- Cs2CuH3 (P63/mmc): r²SCAN+rVV10 computed band gap 2.0 eV
- CaCu4As2 (#136): HSE06 hybrid DFT computed band gap 0.0 eV